Simulation summary

Task: estimate the r2SCAN+rVV10 result for the etch step HF(g) → F (on 1 Zr) + H (on 1 O) (HF splitting its H-F bond, starting over Zr and O) on hydroxylated monoclinic ZrO2(-111), with 2.3 terminal OH, 2.3 bridging OH and 2.3 H2O per nm² (1.33 nm² cell) (remark: charges from the smooth valence density).
Answer: total Bader charge of the atoms that came from the gas (at the transition state) -0.11 e and total Bader charge of the atoms that came from the gas (with the products adsorbed) -0.09 e